Computed values

r2SCAN meta-GGA gives Sc3Ni2Si4 (C2/m) a shortest Ni–Si distance of 2.26 Å and a shortest Sc–Si distance of 2.74 Å.
r2SCAN meta-GGA gives Bi₃AgO₆ (Cmc2₁) an unscreened plasma frequency of 0.62 eV, an rms electron group velocity at E_F of 1.42 ×10⁵ m/s, a resistivity–mean free path product (ρλ) of 197 ×10⁻¹⁶ Ω m², a smallest principal plasma frequency of 0.37 eV, a ħω_p (max) of 0.75 eV and a resistivity–mean free path product along the best axis of 141 ×10⁻¹⁶ Ω m².
r2SCAN meta-GGA predicts that Sc3CSe2 (Immm) has a real dielectric function ε_1(633 nm) of 11 and an optical dielectric constant (imaginary part, 633 nm) of 4.5.
r²SCAN+U predicts that CuNiF5 (P-1) has an effective mass of electrons in the [011̄] direction of 0.86 m_0 and an effective electron mass at 12° to the [11̄1̄] direction of 14 m_0.
r²SCAN with spin–orbit coupling gives C₆H₄ClCu₂N₅ (Cc) a VB spin splitting of 20 meV and a spin-orbit-induced spin splitting in the conduction band of 0.00 meV.
r2SCAN meta-GGA gives ordered ZnSe₀.₈S₀.₂ (R3m) a K/G of 2.18, a longitudinal wave speed c_L of 4.63 km s⁻¹, a transverse speed of sound of 2.47 km s⁻¹, a mean sound velocity v_m of 2.76 km s⁻¹, a Debye temperature θ_D of 293 K and a minimal lattice thermal conductivity (k_min) of 0.68 W/m·K.
r2SCAN meta-GGA predicts that Ga₃LaCaS₇ (P2₁) has a number of electrons in occupied 5d states per La atom of 1.6, a number of electrons in occupied 4f states per La atom of 0.2, a lanthanum 4f band centre (filled states only, valence band top at zero) of -1.42 eV, a number of electrons in occupied 4s states per Ga atom of 0.9, a gallium 4s band centre (filled states only, valence band top at zero) of -7.57 eV and a number of electrons in occupied 4p states per Ga atom of 1.7.
r²SCAN+rVV10 predicts that ZnRuSb₆ (C2/m) has an average Bader volume per Ru atom of 19.8 Å³, an average Bader volume per Zn atom of 16.0 Å³ and an average Bader volume per Sb atom of 28.8 Å³.
r2SCAN meta-GGA gives Pt2MnGa (I4/mmm) a bare conduction-electron plasma energy E_p of 6.05 eV, a smallest principal value of unscreened ħω_p of 4.68 eV, a solar absorptance α_s (opaque) of 42 %, a visible light transmittance of a 10 nm film of 28 %, a spectral extent of optical hyperbolicity of 0.00 eV and an absorptive part ε_2 of the interband dielectric function averaged from 800 to 2500 nm of 18.
r2SCAN meta-GGA predicts that Ga₄Cu₂Zr₃ (C2/m) has a real dielectric function ε_1(633 nm) of 4.9 and an optical dielectric constant (imaginary part, 633 nm) of 16.
r²SCAN+rVV10 gives AgNb2F12 (P-1) a magnetic moment of 0.07 μB per atom.
r²SCAN+rVV10 gives C12H8Br2N4Ni (Fdd2) a bandgap pressure coefficient α_P of -93.2 meV/GPa, a calculated ∂E_g/∂(ln V) of 1.30 eV, a calculated rate of change of the minimum vertical gap with the natural logarithm of volume of 1.85 eV, a d ln M/d ln V of 0.01 and a hydrostatic bulk modulus of 13.9 GPa.
r2SCAN meta-GGA predicts that ZnIrTi₄ (C2/m) has an ε_2^inter(0.5 eV) of 44, an ε_2^inter(0.75 eV) of 42, an ε_2^inter(1 eV) of 42, an ε_2^inter(1.25 eV) of 37, an ε_2^inter(1.5 eV) of 34 and an ε_2^inter(2 eV) of 30.
r2SCAN meta-GGA predicts that PdLa₄Ge (Pmmn) has a mean Bader effective charge Q_B of La of 0.90 e, a mean Bader effective charge Q_B of Pd of -1.80 e and a mean Bader effective charge Q_B of Ge of -1.80 e.
r²SCAN+rVV10 gives C₇H₅AlCl₂O₂ (P1̄) a number of electrons in occupied 2p states per O atom of 4.8, an oxygen 2p band centre (filled states only, valence band top at zero) of -4.60 eV, a number of electrons in occupied 3p states per Cl atom of 5.5 and a chlorine 3p band centre (filled states only, valence band top at zero) of -1.78 eV.
r²SCAN+U shifted to the HSE06 gap predicts that Li2FeF6 (P42/mnm) has a static refractive index n(0) of 1.67, a clamped-ion dielectric permittivity ε(∞) of 2.79, an index of refraction at 589 nm of 1.73, a zero-frequency electronic birefringence Δn(0) of 0.143, a birefringence (λ = 589 nm) of 0.172 and an E_onset (direct absorption, α = 1/μm) of 3.25 eV.
r2SCAN meta-GGA gives ErKP₂S₇ (P2₁/c) an incompressibility of 24 GPa.
r2SCAN meta-GGA predicts that RuBiBa₂O₆ (P6₃/mmc) has an absolute value of the nuclear quadrupole coupling constant of ruthenium of 8.05 MHz and a maximum ruthenium nuclear quadrupole resonance (NQR) frequency of 2.41 MHz.
r2SCAN meta-GGA gives ScBa₂O₃Cl (P4/nmm) an E_f of -3.31 eV atom⁻¹.
r²SCAN+U gives Cs3In2PuBr9 (C2/m) a shortest In–Br distance of 2.85 Å, a shortest Pu–Br distance of 2.87 Å and a shortest Cs–Br distance of 3.63 Å.
r2SCAN meta-GGA predicts that Zr3CoB7 (Cmcm) has a ρλ figure of merit along the worst transport axis of 24.2 ×10⁻¹⁶ Ω m².
r²SCAN with spin–orbit coupling predicts that CsKOHI (P2₁/m) has a VB spin splitting of 0.00 meV, a valence-band spin-splitting constant of 0.00 eV Å, a spin-orbit-induced spin splitting in the conduction band of 0.00 meV and a k-linear conduction-band spin-splitting coefficient of 0.00 eV Å.
r²SCAN+rVV10 predicts that Ba₂GeSe₄ (P2₁/m) has an average Bader volume per Ba atom of 27.8 Å³, an average Bader volume per Ge atom of 14.8 Å³ and an average Bader volume per Se atom of 36.1 Å³.
r2SCAN meta-GGA gives VNb₃C₂P₂ (P3m1) a number of electrons in occupied 4d states per Nb atom of 4.1, a number of electrons in occupied 3d states per V atom of 3.9, a DOS-weighted average of E − E_F over occupied V 3d states of -2.98 eV, a number of electrons in occupied 2p states per C atom of 3.2, a DOS-weighted average of E − E_F over occupied C 2p states of -4.70 eV and a number of electrons in occupied 3p states per P atom of 3.6.
r2SCAN meta-GGA predicts that Al₂Pt₈Pd (C2/m) has an ε_2^inter(0.5 eV) of 128, an ε_2^inter(0.75 eV) of 93, an ε_2^inter(1 eV) of 67, an ε_2^inter(1.25 eV) of 51, an ε_2^inter(1.5 eV) of 34 and an ε_2^inter(2 eV) of 22.
r²SCAN+rVV10 gives C₂₀H₁₆Cu₂N₄O₂₁V₈ (P1̄) a mean atomic spin moment of copper including its induced spin density of 1 μB.
r2SCAN meta-GGA gives Gd₂GeO₅ (Pnma) a mean Bader effective charge Q_B of Gd of 2.19 e, a mean Bader effective charge Q_B of Ge of 2.47 e and a mean Bader effective charge Q_B of O of -1.37 e.
r²SCAN+rVV10 gives SnAg₂Tl₂Te₄ (Fmm2) an average Bader volume per Tl atom of 30.0 Å³, an average Bader volume per Ag atom of 21.2 Å³, an average Bader volume per Sn atom of 23.5 Å³ and an average Bader volume per Te atom of 37.5 Å³.
r2SCAN meta-GGA predicts that CsPbSn (P4/nmm) has a cell volume per atom of 42.3 Å^3/atom.
r²SCAN+U gives tetracalcium aluminoferrite (Ima2) an elastic tensor component C44 of 68.9 GPa, an elastic tensor component C55 of 68.5 GPa and an elastic tensor component C66 of 81.0 GPa.
r²SCAN+U+rVV10 gives Tl₂Mn(SO₄)₂·6H₂O (P2₁/c) a splitting between the top valence band and the next same-spin band of 0.00 eV and an energy separation between the spin-up and spin-down valence-band maxima of 1.22 eV.
r²SCAN+rVV10 gives Sc2Se3 (P21/m) an elastic tensor component C44 of 27.8 GPa, an elastic tensor component C55 of 27.1 GPa, an elastic tensor component C66 of 25.9 GPa, an elastic tensor component C15 of 0.8 GPa, an elastic tensor component C25 of 4.1 GPa and an elastic tensor component C35 of 15.3 GPa.